Computed values

the magnesium gold indium germanide Mg₃Au₂In₂Ge₂ in Cm was studied in HSE06 (remark: doubtful: the cell and its end members may not have kept one structure), where its excess enthalpy over a mechanical mixture of C2/m Mg₃Au₂Ge₄ and C2/m Mg₃Au₂In₄ equals 1.823 meV atom⁻¹.

Within HSE06, the magnesium gold indium germanide Mg₃Au₂In₃Ge in Cm (remark: doubtful: the cell and its end members may not have kept one structure) is found to have an excess enthalpy over a mechanical mixture of C2/m Mg₃Au₂Ge₄ and C2/m Mg₃Au₂In₄ of 8.262 meV atom⁻¹.